DFT results

| Crystal | Space group | System | Theory | Workfunction [eV] |
|---|---|---|---|---|
| (01$\bar{1}$2)-oriented Pd$_3$CuAl$_4$ surface | R3 | terminated by Al over PdAl and Pd | DFT (r2SCAN) | 4.71 |
| TbNiGa | Pnma | (001) surface, ending in Ga over Ni | DFT (r2SCAN) | 4.04 |